* Ga(OH)₂(H₂O)-NH₂ in an aqueous medium, before any attack on the bond shown by the dash, its lowest tautomer has a proton moved: ωB97M-V/SMD//B3LYP-D4 Ga-N Wiberg bond order (bond to the leaving group) 0.44, intrinsic atomic orbital charge on the central Ga 1.38 e, intrinsic atomic orbital charge on the leaving N -0.79 e, HOMO energy -10.715 eV, LUMO energy (may be a diffuse state) 0.479 eV